DFT results

## cobalt rhodium oxide in Fd3̄m, cubic, (1 0 0) surface
DFT (r2SCAN) results
r2SCAN energy change on adsorption of H₂O without dissociation: -1.42 eV